First-principles data

phonons alone in r2SCAN, at 300 K run on Cu₃In₂ [No. 164] finished: mean free path of electrons at 300 K in r2SCAN = 19.2 nm
phonons alone in r2SCAN, at 300 K run on rock-salt lanthanum monoselenide finished: mean free path of electrons at 300 K in r2SCAN = 5.8 nm
phonons alone in r2SCAN, at 300 K run on Sc₃ZnGa₃ [No. 63] finished: mean free path of electrons at 300 K in r2SCAN = 2.7 nm
phonons alone in r2SCAN, at 300 K run on YIr₃P [No. 107] finished: mean free path of electrons at 300 K in r2SCAN = 5.5 nm
phonons alone in r2SCAN, at 300 K run on Cu₃SiSe₄ [No. 121] finished: mean free path of electrons at 300 K in r2SCAN = 5.8 nm
phonons alone in r2SCAN, at 300 K run on LiSc₂O₃ [No. 65] finished: mean free path of electrons at 300 K in r2SCAN = 7.7 nm
phonons alone in r2SCAN, at 300 K run on Y₄AsTe₃ [No. 65] finished: mean free path of electrons at 300 K in r2SCAN = 6.2 nm
phonons alone in r2SCAN, at 300 K run on Sr2Pd4Tl3 [Cmce] finished: mean free path of electrons at 300 K in r2SCAN = 5.0 nm